Relaxed structures from a DFT study of Zn on Si's site near the interface of amorphous SiO2 on amorphous InGaZnO4 (model 2)

They can include metastable forms and reference structures, such as a clean host or a free molecule. Learned potentials proposed many of the starting structures, and made any amorphous part.

A periodic cell (Ga20In20O150Si34Zn21), relaxed in r2SCAN:
245
Lattice="11 0 0 0 11 0 0 0 26.7144" pbc="T T T"
O 6.936 1.259 0.125
In 8.342 5.595 0.073
Zn 8.908 1.131 0.218
Zn 5.549 0.006 0.588
Zn 10.648 3.441 0.636
O 7.195 3.8 0.554
O 10.17 7.518 0.595
O 6.923 6.906 0.859
O 9.607 10.513 0.993
Ga 2.58 10.686 1.005
Zn 2.775 7.521 1.065
O 6.603 9.407 1.051
O 1.767 9.119 1.582
Zn 2.229 2.632 1.697
O 4.068 6.314 1.691
O 9.462 2.344 1.764
O 4.187 0.143 1.934
O 0.875 4.136 2.05
O 9.908 7.989 1.997
O 1.526 0.879 2.059
O 9.053 5.304 2.097
Zn 10.815 6.234 2.363
In 8.289 9.377 2.389
Zn 10.495 0.751 2.458
In 7.895 3.411 2.649
In 5.791 6.729 2.661
O 1.582 6.836 2.755
O 3.438 3.342 2.947
In 2.934 5.303 3.216
O 6.585 2.064 3.499
Ga 1.713 8.592 3.466
Ga 4.623 10.284 3.487
O 7.499 7.667 3.571
O 8.943 10.938 3.573
O 6.79 5.095 3.676
O 3.606 8.753 3.728
Ga 8.532 6.003 3.833
O 6.424 10.2 3.842
In 0.115 3.627 3.936
Zn 4.753 2.402 3.97
Zn 1.946 0.773 4.152
O 0.234 1.635 4.27
O 9.149 3.994 4.422
O 4.478 6.276 4.44
O 10.182 6.537 4.434
O 3.856 0.63 4.523
Ga 7.338 0.729 4.539
O 0.967 9.974 4.482
O 1.611 4.667 5.113
Zn 10.099 0.119 5.162
Zn 6.887 8.693 5.229
Ga 5.767 5.138 5.353
Ga 3.728 7.75 5.468
O 1.802 7.759 5.481
O 4.58 3.663 5.56
O 8.658 1.342 5.74
O 5.043 9.031 6.014
O 8.377 9.561 6.114
Ga 2.817 3.63 6.172
In 0.288 6.331 6.181
O 6.644 6.726 6.188
O 6.195 0.954 6.297
O 2.455 1.813 6.375
Ga 1.135 9.444 6.366
In 4.279 0.118 6.538
In 9.047 3.257 6.46
O 7.052 4.221 6.45
O 0.068 10.949 6.858
O 3.952 6.695 7.041
O 9.565 5.3 7.175
O 2.701 9.858 7.246
Zn 6.182 2.682 7.314
Zn 7.888 0.391 7.355
Ga 0.932 1.466 7.413
O 10.933 3.012 7.414
Ga 7.747 5.793 7.367
O 10.912 8.315 7.436
Zn 5.546 7.739 7.532
Ga 9.092 8.831 7.601
O 2.843 4.129 7.932
O 8.062 2.285 8.182
O 1.08 6.088 8.223
Ga 2.985 5.963 8.391
O 8.235 7.405 8.387
O 4.415 0.624 8.613
Zn 0.028 4.48 8.704
O 8.406 10.12 8.806
Zn 3.336 2.49 8.875
O 5.414 3.065 9.036
O 1.661 1.411 9.111
O 7.208 5.248 9.111
O 5.42 8.741 9.086
Ga 0.677 7.831 9.239
In 3.536 9.719 9.175
O 2.585 7.756 9.567
O 4.193 5.775 9.827
Ga 8.742 6.18 9.843
Ga 8.611 2.713 9.859
Ga 5.665 4.649 9.947
O 0.516 9.587 10.047
Zn 9.845 10.579 10.06
O 9.966 1.512 10.209
O 9.512 4.391 10.185
O 10.351 7.085 10.263
In 7.046 8.946 10.318
In 5.274 1.344 10.451
Ga 0.703 1.992 10.541
O 1.052 3.816 10.842
O 3.679 2.633 10.86
O 7.361 2.165 11.134
Ga 3.716 7.098 11.144
O 3.505 10.594 11.071
O 7.902 7.126 11.205
O 6.11 10.631 11.32
O 8.74 9.743 11.546
Ga 2.75 3.924 11.669
O 5.906 4.749 11.782
In 1.583 10.125 11.756
Zn 10.6 4.68 11.94
O 5.321 7.876 11.88
O 0.925 1.111 12.126
O 2.991 5.699 12.241
In 9.677 7.955 12.272
O 2.722 8.276 12.299
In 7.642 0.403 12.458
Zn 6.935 3.402 12.695
In 6.706 6.425 12.791
In 4.412 9.651 12.768
O 10.795 6.306 12.88
Zn 1.48 7.059 13.191
O 0.315 9.08 13.313
O 2.612 3.437 13.444
O 6.207 1.843 13.499
O 10.349 3.46 13.627
O 8.09 4.742 13.561
O 2.455 10.503 13.818
O 8.978 0.7 13.895
In 0.976 2.114 13.914
O 8.181 7.597 13.854
O 5.63 10.479 14.193
In 3.489 5.108 14.263
O 5.294 6.26 14.419
Si 1.149 9.87 14.501
Si 9.187 4.098 14.598
Si 5.634 0.993 14.763
O 0.184 0.089 15.022
O 2.192 6.518 15.108
O 4.173 1.541 15.216
Si 9.543 10.977 15.187
Si 8.174 8.114 15.386
O 9.031 9.472 15.401
O 8.316 3.032 15.466
O 4.03 8.275 15.618
Si 5.309 7.284 15.713
O 1.679 2.512 15.751
O 9.873 5.018 15.766
O 6.602 8.211 15.797
O 1.435 8.926 15.772
O 6.606 1.151 16.064
Si 3.214 2.449 16.123
O 3.955 4.008 16.13
Si 2.534 7.791 16.075
O 9.198 0.788 16.533
Si 7.99 1.858 16.522
O 8.79 7.189 16.539
O 5.114 6.267 16.962
Si 9.425 5.827 17.101
Si 4.687 4.781 17.422
O 3.243 2.006 17.664
O 2.583 7.567 17.66
O 5.965 3.965 17.891
O 7.953 2.405 18.038
O 8.349 5.024 18.009
O 10.628 6.237 18.105
O 0.803 0.818 18.301
Si 7.43 3.826 18.577
O 3.623 4.847 18.609
Si 2.049 1.815 18.73
O 9.914 9.816 19.096
O 1.388 3.217 19.191
Si 2.626 7.927 19.238
Si 10.874 0.102 19.433
O 3.032 9.459 19.541
Si 10.874 6.577 19.679
O 1.187 7.503 19.821
O 2.888 1.116 19.929
O 3.718 7.029 20.011
Si 3.769 5.426 20.125
O 9.94 1.188 20.21
O 7.358 3.822 20.188
O 9.7 7.486 20.345
O 0.048 5.149 20.45
Si 9.292 9.051 20.429
O 0.933 10.543 20.536
Si 2.529 10.66 20.519
Si 1.199 4.008 20.593
O 7.68 9.127 20.65
O 5.174 5.064 20.749
O 2.568 4.789 20.983
Si 6.414 4.309 21.421
Si 9.363 0.655 21.642
O 7.74 0.615 21.659
O 0.943 2.873 21.709
O 9.752 10.033 21.691
O 5.54 10.062 21.746
Si 7.14 10.096 21.86
O 3.058 10.64 22.022
O 5.827 3.045 22.253
O 7.142 5.385 22.348
O 9.958 1.589 22.818
Si 4.431 10.496 22.833
Si 0.376 2.339 23.116
O 8.607 7.404 23.346
O 7.53 9.71 23.391
O 4.971 0.853 23.544
O 9.403 4.942 23.491
Si 8.082 5.878 23.569
Si 5.322 2.435 23.651
O 4.132 9.316 23.889
O 1.26 1.263 23.971
O 0.435 3.589 24.127
O 3.94 3.123 24.198
Si 8.579 8.772 24.216
O 0.576 6.246 24.364
Si 10.656 4.957 24.504
O 9.988 9.428 24.595
O 6.477 2.75 24.762
O 7.374 5.742 24.991
Zn 2.213 6.2 25.164
Si 3.967 8.935 25.438
Si 1.076 1.279 25.587
Si 3.489 3.328 25.747
O 7.891 8.48 25.676
O 2.706 7.962 25.806
O 5.278 8.083 25.856
O 10.656 1.827 26.124
O 2.976 4.782 26.069
O 10.138 4.781 26.066
O 1.344 10.79 26.182
O 2.294 2.247 26.252
O 3.934 10.285 26.329
Si 6.357 2.727 26.389
In 10.814 9.341 26.465
Si 6.658 8.209 26.648
O 4.747 2.829 26.692

A periodic cell (Ga20In20O150Si34Zn21), relaxed in r2SCAN:
245
Lattice="11 0 0 0 11 0 0 0 26.7144" pbc="T T T"
O 4.877 2.711 0.005
In 10.852 8.996 0.015
O 7.126 1.29 0.097
In 8.28 5.722 0.14
Zn 9.092 1.084 0.222
O 7.231 3.841 0.524
Zn 10.736 3.415 0.714
O 6.617 6.908 0.69
Zn 5.903 0.165 0.991
Zn 2.504 7.36 0.951
O 6.804 9.46 1.023
Ga 2.501 10.351 0.987
O 9.736 10.483 1.044
O 9.636 7.755 1.317
O 3.884 6.256 1.652
O 1.41 8.972 1.676
O 4.203 10.848 1.691
O 9.528 2.324 1.839
Zn 2.343 2.372 1.79
O 1.609 0.654 2.127
O 1.027 3.917 2.092
O 8.973 5.273 2.135
In 8.459 9.174 2.342
Zn 10.583 6.5 2.391
Zn 10.541 0.638 2.482
In 7.869 3.364 2.604
In 5.644 6.639 2.58
O 3.577 3.268 2.879
O 1.399 6.707 2.868
In 2.787 5.151 3.092
O 6.564 1.91 3.323
Ga 4.522 10.179 3.41
O 7.391 7.575 3.472
Ga 1.608 8.464 3.537
O 6.678 5.002 3.632
O 8.892 10.768 3.579
O 3.492 8.678 3.687
O 6.311 10.131 3.781
In 0.022 3.518 3.859
Ga 8.399 5.92 3.873
Zn 4.792 2.34 4.006
Zn 1.886 0.67 4.218
O 0.166 1.534 4.252
O 3.821 0.561 4.427
O 9.098 3.993 4.423
O 4.371 6.179 4.383
O 9.982 6.677 4.447
Ga 7.303 0.609 4.451
O 0.876 9.885 4.534
O 1.504 4.566 5.079
Zn 6.816 8.628 5.13
Zn 10.032 0.042 5.168
Ga 5.669 5.085 5.318
Ga 3.67 7.641 5.429
O 1.748 7.682 5.504
O 4.526 3.573 5.582
O 8.583 1.298 5.662
O 4.965 8.95 5.96
Ga 2.73 3.554 6.128
In 0.204 6.265 6.115
O 6.599 6.672 6.114
O 8.246 9.523 6.104
O 6.122 0.919 6.215
O 2.367 1.725 6.298
In 8.985 3.19 6.439
O 6.99 4.172 6.404
Ga 1.06 9.388 6.394
In 4.235 0.04 6.472
O 10.98 10.897 6.884
O 3.943 6.6 7.008
O 9.511 5.242 7.13
O 2.641 9.828 7.226
Zn 7.801 0.334 7.294
Zn 6.097 2.638 7.261
Ga 7.688 5.74 7.316
Ga 0.871 1.409 7.402
O 10.866 2.951 7.4
O 10.833 8.262 7.415
Zn 5.513 7.697 7.484
Ga 9.014 8.786 7.567
O 2.768 4.06 7.889
O 7.995 2.218 8.143
O 1.034 6.046 8.175
Ga 2.936 5.898 8.35
O 8.17 7.346 8.333
O 4.385 0.584 8.555
Zn 10.974 4.447 8.655
O 8.341 10.075 8.78
Zn 3.296 2.449 8.851
O 5.367 3.028 9.001
O 5.381 8.696 9.045
O 1.622 1.377 9.09
O 7.161 5.194 9.068
In 3.504 9.682 9.137
Ga 0.631 7.782 9.202
O 2.543 7.718 9.522
Ga 8.564 2.67 9.814
O 4.135 5.72 9.801
Ga 8.686 6.139 9.8
Ga 5.622 4.609 9.92
O 0.46 9.541 10.018
Zn 9.794 10.549 10.012
O 9.469 4.351 10.145
O 9.929 1.481 10.171
O 10.299 7.039 10.217
In 6.992 8.926 10.299
In 5.231 1.31 10.411
Ga 0.66 1.978 10.516
O 3.644 2.609 10.832
O 1.021 3.797 10.827
O 3.476 10.575 11.025
O 7.32 2.143 11.105
Ga 3.681 7.075 11.105
O 7.863 7.104 11.161
O 6.066 10.611 11.308
O 8.693 9.729 11.52
Ga 2.725 3.906 11.645
In 1.549 10.118 11.7
O 5.892 4.728 11.751
Zn 10.565 4.667 11.906
O 5.287 7.859 11.852
O 0.898 1.103 12.102
O 2.965 5.682 12.219
In 9.649 7.943 12.216
O 2.691 8.265 12.25
In 7.6 0.393 12.441
Zn 6.939 3.394 12.674
In 4.375 9.646 12.748
O 10.767 6.301 12.835
In 6.686 6.408 12.759
Zn 1.456 7.043 13.141
O 0.291 9.082 13.262
O 2.619 3.414 13.423
O 6.18 1.86 13.495
O 8.097 4.741 13.538
O 10.366 3.485 13.633
O 8.96 0.737 13.847
O 8.169 7.584 13.813
O 2.442 10.501 13.768
In 0.976 2.109 13.896
In 3.471 5.093 14.243
O 5.578 10.506 14.18
O 5.289 6.228 14.397
Si 1.129 9.871 14.443
Si 9.199 4.126 14.595
Si 5.615 1.015 14.766
O 0.172 0.094 14.965
O 2.168 6.517 15.056
Si 9.529 10.998 15.131
O 4.181 1.586 15.282
Si 8.165 8.126 15.336
O 8.998 9.497 15.322
O 8.33 3.058 15.46
O 4.021 8.27 15.526
O 1.661 2.498 15.746
Si 5.301 7.282 15.665
O 6.591 8.212 15.745
O 1.42 8.93 15.716
O 9.876 5.061 15.769
O 6.626 1.153 16.043
Si 2.525 7.798 16.001
Si 3.183 2.479 16.165
O 3.867 4.068 16.174
O 9.211 0.798 16.491
Si 8.005 1.869 16.499
O 8.805 7.242 16.51
O 5.104 6.304 16.942
Si 9.42 5.883 17.101
Si 4.701 4.816 17.419
O 2.598 7.581 17.586
O 3.208 2.088 17.72
O 5.994 3.947 17.733
O 7.985 2.419 18.019
O 8.325 5.066 17.966
O 10.561 6.31 18.176
O 0.774 1.004 18.455
Si 7.421 3.846 18.501
O 3.802 4.902 18.734
Si 2.074 1.94 18.853
Si 2.638 8.049 19.135
O 1.502 3.368 19.347
O 9.872 10.005 19.288
O 3.023 9.601 19.364
Si 10.889 0.253 19.601
Si 10.902 6.726 19.717
O 1.195 7.683 19.733
O 3.735 7.205 19.949
O 2.93 1.205 20.021
O 7.284 3.88 20.102
Si 3.924 5.631 20.187
O 10.012 1.353 20.432
O 0.203 5.347 20.539
O 9.777 7.643 20.463
Si 2.595 10.697 20.496
Si 9.356 9.204 20.645
O 0.998 10.613 20.604
Si 1.351 4.208 20.723
O 5.38 5.501 20.827
O 7.767 9.251 20.989
O 2.753 4.96 21.081
Si 6.562 4.56 21.385
O 7.819 0.739 21.944
Si 9.447 0.818 21.868
O 1.06 3.127 21.89
O 9.875 10.202 21.889
O 3.222 10.479 21.939
O 7.629 5.404 22.222
Si 7.279 10.202 22.24
O 5.838 3.454 22.301
O 5.695 9.983 22.285
O 10.059 1.816 22.998
Si 4.429 10.708 22.966
O 4.897 1.226 23.192
Si 0.509 2.526 23.277
O 8.635 7.571 23.319
Si 8.353 5.99 23.545
Si 5.353 2.694 23.612
O 9.866 5.364 23.605
O 7.833 9.932 23.748
O 1.374 1.37 24.034
O 4.014 3.333 24.315
O 0.652 3.765 24.338
O 3.547 7.502 24.335
Si 8.793 8.787 24.378
O 3.949 10.148 24.393
O 6.544 2.773 24.727
Si 10.838 5.064 24.834
O 10.258 9.244 24.784
O 7.592 5.662 24.903
Zn 2.999 6 25.125
O 0.922 6.344 25.073
Si 4.046 8.743 25.201
O 5.638 8.595 25.491
Si 1.189 1.185 25.649
O 8.157 8.268 25.81
Si 3.563 3.227 25.879
O 10.794 1.831 26.172
O 10.112 4.809 26.246
O 1.405 10.689 26.193
O 2.453 2.073 26.328
Si 6.473 2.725 26.35
O 2.921 4.613 26.291
O 0.891 6.979 26.421
Si 6.742 8.314 26.586
O 3.337 8.886 26.652

A periodic cell (Ga20In20O150Si34Zn21, charge +1, net moment 1 μB), relaxed in r2SCAN:
245
Lattice="11 0 0 0 11 0 0 0 26.7144" pbc="T T T"
In 8.207 5.434 0.035
O 6.918 1.175 0.116
O 0.289 7.565 0.143
Zn 8.873 1.041 0.302
Zn 10.584 3.381 0.632
O 7.131 3.701 0.577
Zn 5.505 10.957 0.561
O 6.944 6.889 0.823
O 10.276 7.298 0.969
O 6.598 9.379 1.026
O 9.573 10.338 1.046
Zn 2.729 7.512 1.06
Ga 2.579 10.686 1.053
Zn 2.211 2.657 1.711
O 4.099 6.359 1.71
O 1.863 9.138 1.712
O 9.423 2.273 1.769
O 4.201 0.175 1.953
O 1.52 0.903 2.078
O 0.78 4.112 2.068
O 8.99 5.263 2.065
Zn 10.914 5.999 2.374
Zn 10.543 0.773 2.537
In 8.129 9.521 2.474
In 7.905 3.397 2.684
In 5.835 6.761 2.65
O 1.615 6.829 2.786
O 3.401 3.372 2.974
In 3.012 5.354 3.266
O 7.602 7.705 3.497
Ga 1.794 8.58 3.544
Ga 4.641 10.317 3.502
O 8.962 0.014 3.587
O 6.58 2.088 3.551
O 6.816 5.133 3.694
Ga 8.573 5.971 3.819
O 3.678 8.777 3.808
O 6.46 10.233 3.856
Zn 4.735 2.432 3.984
In 0.173 3.598 4.03
Zn 1.968 0.786 4.274
O 0.236 1.613 4.323
O 10.247 6.546 4.308
O 9.182 4.002 4.424
O 4.537 6.322 4.459
O 0.997 9.974 4.528
O 3.901 0.648 4.566
Ga 7.339 0.79 4.63
O 1.633 4.702 5.139
Zn 10.069 0.041 5.232
Zn 6.961 8.685 5.261
Ga 5.793 5.17 5.368
O 1.856 7.759 5.498
Ga 3.796 7.785 5.522
O 4.588 3.702 5.563
O 8.701 1.369 5.796
O 8.521 9.536 6.031
O 5.137 9.056 6.058
Ga 2.835 3.656 6.2
In 0.304 6.359 6.163
O 6.699 6.775 6.16
O 6.246 0.98 6.335
O 2.428 1.845 6.331
Ga 1.171 9.462 6.402
In 9.078 3.307 6.495
O 7.067 4.257 6.457
In 4.351 0.101 6.572
O 0.098 10.961 6.902
O 9.583 5.367 7.077
O 4.026 6.697 7.059
O 2.762 9.842 7.245
Zn 6.201 2.734 7.344
Zn 7.943 0.488 7.445
Ga 0.936 1.501 7.42
O 10.961 3.066 7.442
Ga 7.787 5.843 7.354
O 10.949 8.323 7.431
Zn 5.611 7.75 7.573
Ga 9.132 8.863 7.596
O 2.855 4.15 7.957
O 8.078 2.361 8.21
O 1.109 6.108 8.223
Ga 3.015 6 8.404
O 8.259 7.444 8.38
O 4.437 0.649 8.626
Zn 0.187 4.462 8.806
O 8.433 10.153 8.78
Zn 3.365 2.51 8.894
O 1.692 1.433 9.102
O 5.427 3.092 9.058
O 7.231 5.288 9.091
O 5.442 8.775 9.102
Ga 0.7 7.845 9.247
In 3.552 9.742 9.202
O 2.608 7.772 9.568
O 4.223 5.804 9.833
Ga 8.762 6.205 9.847
Ga 8.638 2.747 9.897
Ga 5.698 4.685 9.949
O 0.54 9.61 10.038
Zn 9.857 10.589 10.073
O 9.991 1.528 10.18
O 9.531 4.422 10.193
O 10.364 7.114 10.262
In 7.039 8.953 10.366
In 5.286 1.37 10.485
Ga 0.728 1.989 10.538
O 1.06 3.837 10.792
O 3.676 2.639 10.875
O 3.509 10.614 11.09
O 7.382 2.179 11.152
Ga 3.734 7.111 11.16
O 7.91 7.131 11.212
O 6.113 10.652 11.334
O 8.742 9.756 11.541
Ga 2.753 3.945 11.667
O 5.925 4.765 11.778
In 1.585 10.132 11.768
O 5.338 7.9 11.889
Zn 10.597 4.686 11.953
O 0.926 1.121 12.125
O 3.003 5.71 12.241
In 9.679 7.965 12.286
O 2.73 8.285 12.303
In 7.634 0.412 12.486
Zn 6.93 3.413 12.713
In 6.71 6.434 12.81
In 4.402 9.662 12.796
O 10.805 6.317 12.875
Zn 1.485 7.072 13.203
O 0.315 9.09 13.315
O 2.571 3.458 13.432
O 6.178 1.857 13.499
O 10.335 3.471 13.616
O 8.084 4.759 13.564
O 2.451 10.508 13.826
O 8.991 0.714 13.894
In 0.954 2.119 13.918
O 8.18 7.614 13.856
O 5.63 10.495 14.202
In 3.47 5.107 14.277
O 5.276 6.264 14.421
Si 1.143 9.877 14.511
Si 9.177 4.106 14.598
Si 5.614 1.01 14.773
O 0.18 0.096 15.03
O 2.178 6.526 15.11
O 4.151 1.546 15.23
Si 9.538 10.987 15.195
Si 8.164 8.124 15.393
O 9.015 9.486 15.4
O 8.305 3.033 15.451
O 4.016 8.277 15.632
O 1.654 2.524 15.748
Si 5.294 7.283 15.721
O 9.86 5.02 15.767
O 6.59 8.206 15.798
O 1.423 8.93 15.78
O 6.593 1.167 16.066
Si 3.184 2.45 16.137
O 3.926 4.008 16.138
Si 2.519 7.793 16.087
O 9.186 0.799 16.536
Si 7.979 1.869 16.521
O 8.791 7.2 16.538
O 5.09 6.265 16.967
Si 9.404 5.828 17.1
Si 4.656 4.782 17.431
O 3.188 2.009 17.677
O 2.552 7.56 17.67
O 5.93 3.957 17.894
O 7.943 2.421 18.033
O 8.306 5.039 17.996
O 10.608 6.215 18.108
O 0.733 0.829 18.297
Si 7.4 3.834 18.569
O 3.584 4.849 18.612
Si 1.984 1.818 18.733
O 9.838 9.816 19.069
O 1.323 3.219 19.203
Si 2.577 7.924 19.249
Si 10.8 0.1 19.418
O 2.975 9.457 19.549
Si 10.827 6.573 19.681
O 1.133 7.507 19.827
O 2.812 1.115 19.935
O 3.663 7.025 20.029
Si 3.721 5.421 20.13
O 9.86 1.171 20.213
O 7.324 3.819 20.18
O 9.629 7.477 20.314
Si 9.211 9.038 20.389
O -0.001 5.156 20.473
O 0.855 10.532 20.521
Si 2.45 10.655 20.515
Si 1.146 4.01 20.605
O 7.596 9.119 20.612
O 5.128 5.058 20.751
O 2.525 4.776 20.989
Si 6.377 4.307 21.405
Si 9.297 0.62 21.642
O 7.673 0.584 21.692
O 0.882 2.883 21.733
O 9.669 9.995 21.669
O 5.445 10.078 21.703
Si 7.044 10.071 21.827
O 2.964 10.643 22.027
O 5.803 3.053 22.261
O 7.12 5.39 22.317
O 9.915 1.535 22.822
Si 4.352 10.505 22.809
Si 0.322 2.299 23.118
O 8.611 7.372 23.33
O 7.381 9.615 23.361
O 4.901 0.858 23.525
O 9.354 4.901 23.513
Si 8.048 5.857 23.545
Si 5.28 2.429 23.642
O 4.07 9.336 23.878
O 1.226 1.233 23.975
Si 8.519 8.763 24.141
O 3.914 3.138 24.212
O 0.354 3.512 24.182
O 0.566 6.167 24.349
O 9.897 9.543 24.408
Si 10.613 4.909 24.516
O 6.44 2.699 24.769
O 7.304 5.742 24.955
Zn 2.191 6.174 25.182
Si 4.001 8.913 25.419
Si 1.063 1.284 25.59
O 5.391 8.141 25.735
O 8.019 8.458 25.693
Si 3.468 3.322 25.76
O 2.8 7.892 25.806
O 2.978 4.774 26.123
O 10.085 4.761 26.087
O 10.611 1.729 26.158
In 10.713 9.523 26.232
O 1.365 10.795 26.191
O 2.241 2.272 26.259
Si 6.311 2.633 26.388
O 3.921 10.229 26.363
Si 6.72 8.195 26.607
O 4.705 2.747 26.696

A periodic cell (Ga20In20O150Si34Zn21, charge +2), relaxed in r2SCAN:
245
Lattice="11 0 0 0 11 0 0 0 26.7144" pbc="T T T"
In 8.207 5.443 0.036
O 0.419 7.475 0.046
O 6.934 1.171 0.135
Zn 8.892 1.01 0.291
Zn 10.596 3.353 0.645
O 7.136 3.704 0.589
Zn 5.507 10.96 0.567
O 6.925 6.882 0.825
O 10.358 7.117 0.789
Zn 2.669 7.508 1.041
O 6.598 9.378 1.035
O 9.595 10.309 1.08
Ga 2.58 10.681 1.056
Zn 2.226 2.648 1.708
O 4.059 6.385 1.713
O 1.801 9.143 1.703
O 9.42 2.255 1.771
O 4.196 0.172 1.96
O 1.525 0.899 2.096
O 0.78 4.106 2.077
O 8.991 5.272 2.068
Zn 10.899 5.986 2.35
Zn 10.545 0.765 2.538
In 8.117 9.523 2.489
In 5.818 6.755 2.64
In 7.903 3.389 2.677
O 1.583 6.832 2.776
O 3.398 3.374 2.982
In 2.986 5.353 3.259
O 7.587 7.703 3.498
Ga 1.758 8.579 3.546
Ga 4.631 10.313 3.508
O 8.951 0.025 3.606
O 6.579 2.093 3.568
O 6.806 5.133 3.687
Ga 8.561 5.975 3.817
O 3.642 8.784 3.801
O 6.451 10.232 3.863
Zn 4.731 2.432 3.986
In 0.166 3.592 4.035
Zn 1.961 0.79 4.272
O 0.222 1.606 4.333
O 10.238 6.542 4.304
O 9.172 3.991 4.421
O 4.521 6.318 4.45
O 0.955 9.976 4.532
O 3.894 0.647 4.571
Ga 7.326 0.788 4.64
O 1.628 4.706 5.134
Zn 10.061 0.027 5.232
Zn 6.952 8.677 5.263
Ga 5.786 5.174 5.358
O 1.837 7.765 5.489
Ga 3.777 7.781 5.508
O 4.593 3.695 5.582
O 8.697 1.347 5.821
O 5.118 9.056 6.044
O 8.525 9.517 6.018
Ga 2.83 3.664 6.195
In 0.286 6.361 6.162
O 6.68 6.778 6.163
O 6.239 0.98 6.339
O 2.416 1.854 6.323
O 7.063 4.263 6.447
Ga 1.158 9.46 6.407
In 9.062 3.311 6.49
In 4.342 0.097 6.573
O 0.086 10.97 6.897
O 9.57 5.369 7.075
O 4.003 6.701 7.051
O 2.746 9.852 7.248
Zn 6.167 2.751 7.315
Ga 0.926 1.515 7.408
O 10.938 3.068 7.442
Ga 7.775 5.848 7.353
O 10.94 8.329 7.436
Zn 7.922 0.494 7.469
Zn 5.585 7.752 7.568
Ga 9.12 8.862 7.598
O 2.841 4.15 7.957
O 8.03 2.374 8.21
O 1.095 6.109 8.218
Ga 2.998 6.006 8.402
O 8.249 7.441 8.384
O 4.427 0.661 8.627
Zn 0.17 4.467 8.805
O 8.42 10.153 8.776
Zn 3.37 2.513 8.886
O 5.397 3.103 9.039
O 1.695 1.454 9.088
O 7.219 5.283 9.086
O 5.431 8.793 9.087
Ga 0.69 7.851 9.25
In 3.536 9.745 9.206
O 2.596 7.774 9.562
O 4.211 5.809 9.828
Ga 8.621 2.746 9.898
Ga 8.75 6.201 9.85
Ga 5.686 4.697 9.951
O 0.529 9.618 10.036
O 9.985 1.531 10.142
Zn 9.838 10.589 10.081
O 9.517 4.418 10.193
O 10.353 7.117 10.262
In 7.015 8.94 10.377
In 5.279 1.358 10.497
Ga 0.715 1.995 10.527
O 1.052 3.841 10.78
O 3.684 2.661 10.857
O 7.361 2.168 11.141
O 3.503 10.626 11.089
Ga 3.729 7.112 11.161
O 7.902 7.128 11.213
O 6.1 10.641 11.338
O 8.725 9.757 11.541
Ga 2.74 3.959 11.658
O 5.919 4.763 11.774
In 1.576 10.138 11.767
O 5.335 7.903 11.881
Zn 10.581 4.668 11.956
O 0.915 1.127 12.11
O 2.996 5.716 12.241
In 9.666 7.977 12.289
O 2.727 8.293 12.294
In 7.605 0.398 12.512
Zn 6.931 3.413 12.711
O 10.82 6.324 12.83
In 6.707 6.428 12.816
In 4.393 9.662 12.806
Zn 1.488 7.085 13.217
O 0.318 9.081 13.314
O 2.577 3.448 13.414
O 6.163 1.866 13.493
O 8.093 4.758 13.543
O 10.342 3.482 13.615
O 2.446 10.512 13.816
O 9.001 0.732 13.872
In 0.952 2.115 13.913
O 8.189 7.601 13.855
O 5.645 10.505 14.189
In 3.466 5.099 14.281
O 5.272 6.259 14.413
Si 1.142 9.879 14.511
Si 9.177 4.113 14.597
Si 5.61 1.019 14.774
O 0.179 0.102 15.015
O 2.175 6.533 15.097
Si 9.534 0 15.18
O 4.141 1.541 15.224
O 8.303 3.04 15.442
Si 8.169 8.129 15.389
O 9.003 9.5 15.367
O 4.018 8.278 15.612
O 1.656 2.546 15.733
Si 5.295 7.28 15.714
O 9.854 5.039 15.757
O 6.593 8.2 15.783
O 1.427 8.935 15.776
O 6.592 1.181 16.061
Si 3.183 2.453 16.135
O 3.928 4.008 16.134
Si 2.523 7.797 16.083
O 9.184 0.806 16.522
Si 7.98 1.88 16.519
O 8.812 7.225 16.539
O 5.088 6.265 16.958
Si 9.406 5.843 17.1
Si 4.661 4.782 17.43
O 3.182 2.007 17.669
O 2.563 7.561 17.662
O 5.935 3.955 17.886
O 7.956 2.433 18.028
O 8.299 5.056 17.982
O 10.61 6.215 18.113
O 0.732 0.835 18.302
Si 7.406 3.844 18.565
O 3.595 4.848 18.615
Si 1.985 1.822 18.735
O 9.844 9.822 19.087
O 1.332 3.226 19.202
Si 2.59 7.928 19.243
Si 10.808 0.104 19.43
O 2.988 9.462 19.538
Si 10.839 6.576 19.684
O 1.147 7.507 19.82
O 2.821 1.121 19.931
O 3.678 7.031 20.021
Si 3.733 5.428 20.131
O 9.875 1.176 20.233
O 7.333 3.831 20.175
O 9.649 7.48 20.331
Si 9.232 9.041 20.413
O 0.011 5.16 20.48
O 0.87 10.534 20.523
Si 2.466 10.659 20.508
Si 1.161 4.016 20.604
O 7.619 9.115 20.647
O 5.138 5.068 20.759
O 2.536 4.785 20.992
Si 6.394 4.322 21.404
O 7.695 0.586 21.723
Si 9.318 0.623 21.662
O 0.906 2.887 21.734
O 9.694 9.999 21.694
O 5.474 10.073 21.728
Si 7.071 10.071 21.859
O 2.987 10.651 22.017
O 5.829 3.074 22.276
O 7.149 5.41 22.304
O 9.94 1.544 22.84
Si 4.367 10.517 22.809
Si 0.351 2.299 23.116
O 8.65 7.377 23.355
O 7.415 9.62 23.396
O 4.914 0.87 23.526
O 9.378 4.905 23.506
Si 8.069 5.868 23.538
Si 5.301 2.438 23.647
O 4.069 9.356 23.884
O 1.25 1.237 23.983
O 3.933 3.145 24.224
O 0.397 3.527 24.177
Si 8.551 8.765 24.173
O 0.548 6.178 24.438
Si 10.607 4.884 24.535
O 9.929 9.536 24.47
O 6.457 2.696 24.783
O 7.324 5.73 24.947
Zn 2.223 6.162 25.203
Si 4.017 8.916 25.416
Si 1.075 1.268 25.593
O 5.412 8.15 25.721
O 8.04 8.439 25.72
Si 3.481 3.306 25.771
O 2.824 7.885 25.794
O 10.067 4.709 26.088
O 2.975 4.752 26.145
O 10.624 1.72 26.162
O 1.374 10.784 26.203
O 2.254 2.254 26.273
In 10.761 9.464 26.29
Si 6.325 2.627 26.399
O 3.927 10.215 26.384
Si 6.725 8.197 26.613
O 4.718 2.734 26.711
